Simulation summary

monoclinic TaHf2S3Te3 [Cm]
functional: vdW-DF
electronic density of states near the Fermi level (within about 0.2 eV): 0.481 states/eV per atom

cubic ZnNi3B [Pm-3m]
functional: LDA
electronic density of states near the Fermi level (within about 0.2 eV): 0.670 states/eV per atom

cubic tin telluride (SnTe) [Fm-3m], constrained to the GeTe lattice
functional: optB88-vdW
remark: doubtful
electronic density of states near the Fermi level (within about 0.2 eV): 0.041 states/eV per atom

orthorhombic TiOHCl [Pmm2], -1.6% (001) biaxial strain
functional: PBEsol
electronic density of states near the Fermi level (within about 0.2 eV): 0.404 states/eV per atom
avg. Fermi velocity v_F: 2.302 10⁵ m/s
spin polarization around the Fermi energy: 1.92 %
maximum spin magnetic moment on a single atom: 0.679 μ_B
strain energy E_s: 3.782 meV atom⁻¹
average in-plane stress (tensile positive): -3.212 GPa

Ge2C3 [R3m], -2% biaxial strain in the (0001) plane
functional: GFN1-xTB (tight binding)
electronic density of states near the Fermi level (within about 0.2 eV): 0.176 states/eV per atom
strain energy E_s: 12.65 meV atom⁻¹
average in-plane stress (tensile positive): -9.340 GPa

WC-type niobium nitride
functional: PW91
electronic density of states near the Fermi level (within about 0.2 eV): 0.116 states/eV per atom
ΔE relative to the B1 phase: -205.8 meV atom⁻¹

cubic indium suboxide (In2O) [Pn-3m]
functional: LDA
electronic density of states near the Fermi level (within about 0.2 eV): 0.576 states/eV per atom

trigonal ordered Al0.5Ga0.5P [P-3m1]
functional: optB88-vdW
electronic density of states near the Fermi level (within about 0.2 eV): 0.313 states/eV per atom

orthorhombic InBSb2 [Pmma]
functional: rev-vdW-DF2
electronic density of states near the Fermi level (within about 0.2 eV): 0.317 states/eV per atom

tetragonal NbSF2 [P4/mmm]
functional: SCAN
electronic density of states near the Fermi level (within about 0.2 eV): 0.501 states/eV per atom
avg. Fermi velocity v_F: 4.719 10⁵ m/s

WMoN [R3m], at 3 GPa
functional: WC
electronic density of states near the Fermi level (within about 0.2 eV): 0.544 states/eV per atom
avg. Fermi velocity v_F: 4.079 10⁵ m/s

orthorhombic ordered Ta0.5Nb0.5N [Pmma], -1% [010] uniaxial strain
functional: PBE
electronic density of states near the Fermi level (within about 0.2 eV): 0.184 states/eV per atom
strain energy E_s: 1.855 meV atom⁻¹
stress along the uniaxial loading direction (positive for tension): -5.204 GPa

TaSiCSn [Pmm2], at 5 GPa
functional: LAK
electronic density of states near the Fermi level (within about 0.2 eV): 0.470 states/eV per atom

trigonal Ti2HfN3 [P-3m1]
functional: PBEsol
electronic density of states near the Fermi level (within about 0.2 eV): 0.346 states/eV per atom
direction-averaged ω_p: 6.793 eV
unscreened plasma energy in the basal plane: 6.798 eV
Drude plasma energy ħω_p along the c axis: 6.783 eV
direction-averaged ρλ: 7.894 10⁻¹⁶ Ω m²
ab-plane ρ × λ: 7.643 10⁻¹⁶ Ω m²

rhombohedral Sn2LaBaO6 [R32], 3 GPa
functional: BLYP
electronic density of states near the Fermi level (within about 0.2 eV): 0.106 states/eV per atom

rutile WO2 [P42/mnm], +0.8% biaxial strain in the (001) plane
functional: PBEsol
electronic density of states near the Fermi level (within about 0.2 eV): 0.281 states/eV per atom
strain energy E_s: 2.829 meV atom⁻¹
average in-plane stress (tensile positive): 5.444 GPa